DFT results

RhIr3O8 in Cmmm
functional: MACE-MPA-0 (machine-learned potential)
remark: without LO-TO splitting
highest optical phonon frequency at Γ: 649 cm^-1

Cs2 F6 Mo1 Na1 in No. 225, -1.2% equibiaxial strain in (111)
functional: PBE
volume per atom: 18 Å³ per atom

ordered Sn0.1Si0.9 in No. 119
functional: GFN1-xTB (tight binding)
calculated band-gap energy: 0.3 eV

ordered Ge0.25Si0.75C in No. 25, -3% equibiaxial strain in (001)
functional: LAK
electronic density of states near the Fermi level (within about 0.2 eV): 0.185 states/eV per atom

Al2 B1 N3 in No. 156, pressurized to 12 GPa
functional: WC
volume per atom: 9 Å³ per atom

Ag1 Co1 in No. 187
functional: WC
electronic density of states near the Fermi level (within about 0.2 eV): 1.098 states/eV per atom
average Fermi velocity: 3.158 10⁵ m/s
spin polarization near EF: -72.01 %
highest spin magnetic moment among all atomic sites: 1.785 μB

Ga1 In1 N4 Sc1 Y1 in No. 10
functional: WC
E_form: -1.1 eV/atom

Ge2 Sb1 Te5 Y1 in No. 156
functional: rVV10
remark: without LO-TO splitting
highest optical phonon frequency at Γ: 179 cm^-1

HgAuAlO4 in R3m
functional: SevenNet-l3i5 (machine-learned potential)
E_form: -1.0 eV/atom

Co2 Ge1 Mn1 in No. 225, with the lattice vectors of MnCo2Si
functional: PBEsol
elastic stiffness coefficient c12: 238.6 GPa
elastic stiffness coefficient c44: 172.9 GPa
highest spin magnetic moment among all atomic sites: 2.857 μB
ν (Hill average): 0.314
isotropic aggregate VP: 6.912 km s⁻¹
polycrystalline shear wave velocity: 3.600 km s⁻¹
experiment: unstrained Co2 Ge1 Mn1 (L21, Fm-3m): ordered moment 3.6 μB (for Mn)

Co2 Ru1 Si8 Ti1 in No. 47, with the lattice vectors of RuCo2NiSi8
functional: r2SCAN
electronic density of states near the Fermi level (within about 0.4 eV): 0.428 states/eV per atom

ordered Sc0.5Al0.5N in No. 156
functional: PET-OMat-S (machine-learned potential)
volume per atom: 13 Å³ per atom

Ni3 Pt1 Si4 in No. 6, [100]–[010] shear strain: +2.25%
functional: PBE
calculated band-gap energy: 0.0 eV

zinc-blende InP in F-43m, +1.5% uniaxial strain along [110]
functional: RPBE
directionally averaged hole effective mass (harmonic mean): 0.118 m_e
experiment: unstrained InP (F-43m): hole mass 0.56 m_e (300 K)

calcium dichloride in No. 166, with the lattice vectors of CdCl2
functional: HSE06@PBE
calculated Eg (direct): 7.366 eV
experiment: unstrained CaCl2 (Pnnm): band gap 10.5 eV (single crystal, XPS and quantum yield)

Fe2Rh2Hg5 in Fmmm
functional: PBE
highest spin magnetic moment among all atomic sites: 2.880 μB